Computed values

In₆TeSe₃S₂, P at the S position in a sheet, 1 of 6 replaced | DFT-PBEsol | substitution energy: 1.9 eV
MoSiC₂ in P6₃mc, no. 186, neutral Cu interstitial defect, 32-atom supercell | DFT-PBE | maximum host-atom displacement: 0.789 angstrom
FePbGeTaO₆ in F4̄3m, no. 216 | DFT-PBE | mean density of states in a window of roughly ±0.4 eV centred on EF: 0.478 states/eV per atom | near-EF spin polarization: -31.94 % | maximum local spin moment: 2.216 μ_B
BiSbSeTe2 in R3m, sheet, 3 layers | HSE06@PBE (remark: doubtful) | ionization potential: 5.0 eV
GeSi₇ in P4̄m2, no. 115, P at the Si position (site 4 of 4), biaxial ε∥ = -3% on (001), doping level 1/28 | DFT-PBEsol | substitution energy: 0.1 eV
Pt2AgCu4Al3 in Cm, (010) surface, 6.3 Å film | DFT-r2SCAN | electron work function: 4.6 eV
3R-MoS2 in R3m, sheet, 1 layer | LDA (VWN) | electron effective mass m*: 0.46 m_0
o-SiP, isolated sheet, number of layers: 1 | r2SCAN+D3(BJ) | directionally averaged hole effective mass (harmonic mean): 1.711 m_0
FeRu₃ in Pm3̄m, no. 221 | PET-OMat-S (machine-learned potential) | polycrystalline transverse sound velocity: 3.770 km s⁻¹ | Debye temperature from elastic constants: 526.3 K
Cd3SSe2 in P-3m1, Al substituting for Cd (next to 6 Se), 1 in 12 | PET-OMAD-S (machine-learned potential) | substitution energy: -0.6 eV
CaCuF₄ in I4/mcm, no. 140, O at the F position, 1 of 16 replaced | TASK | net spin magnetisation per cell: 3 μ_B | maximum local spin moment: 0.915 μ_B
(100)-oriented β-Ga₂O₃ surface, t_film = 11.9 Å | DFT (LDA) | ionization potential: 7.4 eV
VS₂ in R3̄m, no. 166 | PBE+D3(BJ) | mean density of states in a window of roughly ±0.2 eV centred on EF: 0.704 states/eV per atom | average band velocity magnitude at EF: 3.249 10⁵ m/s
Ga5AlP5As in Pm, Sn substituting for Ga (site 1 of 5), 1 in 10 | DFT (LDA) | unit-cell edge length a: 6.731 angstrom | lattice constant b: 3.887 angstrom | c lattice constant: 9.441 angstrom | mean distance between the dopant and its 4 nearest neighbours: 2.519 angstrom | volume change per atom: 2.322 %
SiSn in R3m, no. 160, Sb at the Sn position (next to 4 Sn), 1 of 16 replaced | DFT-r2SCAN (remark: doubtful: it includes the strain energy of another functional's geometry) | substitution energy: 0.2 eV
NaLuO2 in I41/amd | DFT-PBE (remark: doubtful) | c lattice constant: 9.979 angstrom
(110)-oriented Fe₃MnPtNi surface in P4mm, no. 99, t_film = 5.4 Å | DFT-PBEsol | net magnetic moment μ: 2.2 μ_B/atom
galena (PbS), (110) slab, t_film = 18.8 Å | DFT-PBEsol | E_surf: 0.5 J/m^2
(101̄0)-oriented NiCoS₂ surface in P3̄m1, no. 164, t_film = 11.6 Å | DFT-PBEsol | electron work function: 5.3 eV
Sn2GeSi in R3m, (11-20) surface, 6.4 Å film, hydrogen-capped | optB86b-vdW | calculated Eg: 1.2 eV
MgZnSe₂ in P3m1, no. 156, As at the Se position (next to 1 Mg and 3 Zn), biaxial ε∥ = -0.8% on (0001), doping level 1/18 | DFT-PBE (remark: doubtful: it includes the strain energy of another functional's geometry) | substitution energy: 2.3 eV
WHf₃Se₈ in Pmm2, no. 25, S at the Se position (site 2 of 4), 1 of 16 replaced | r2SCAN+D3(BJ) | substitution energy: -0.5 eV
Lu₂NbVO₈ in I4̄, no. 82, Zr at the Lu position (site 2 of 2), 1 of 4 replaced | DFT-PBEsol | calculated largest energy gap near the Fermi level: 2.574 eV | calculated highest occupied to lowest unoccupied eigenvalue gap: 0.000 eV
Sc3InN4 in Cmmm, neutral Sc vacancy (site 2 of 2), 32-atom cell | DFT-r2SCAN (remark: doubtful: the moment doesn't fit the electron count, so bands are partly filled on this k-mesh) | net spin magnetisation per cell: 2.862 μ_B | maximum local spin moment: 0.368 μ_B
YCo₃B₂ in P6/mmm, no. 191, neutral Co-on-B antisite defect, 36-atom supercell | DFT-PBE | mean outward relaxation of the nearest neighbours around the defect: 0.209 angstrom | maximum host-atom displacement: 0.288 angstrom
TaVN in P4/nmm, no. 129 | DFT (LDA) | mean density of states in a window of roughly ±0.4 eV centred on EF: 0.500 states/eV per atom
IrO2 in P42/mnm, (001) surface, 8.0 Å film | rVV10 | electron work function: 5.2 eV
Sn₂S₃Se, neutral Se-on-S antisite defect (site 1 of 3) in a sheet, 36-atom supercell, elemental reference states | PET-OMAD-S (machine-learned potential) | E_f: 0.2 eV
zinc-blende AlAs in F-43m, (110) surface, 18.1 Å film | DFT-PBEsol | E_surf: 0.8 J/m^2
AlGa₃O₆ in Cm, no. 8 | GFN1-xTB (tight binding) | average volume per atom: 11 Å³/atom
rutile TiO2 in P42/mnm | DFT-HSE06 | calculated Eg: 3.3 eV; vs measured: band gap 3.0 eV (rutile)
BaSr4Al9 in R-3m | PBE+D3 | mean density of states in a window of roughly ±0.4 eV centred on EF: 0.484 states/eV per atom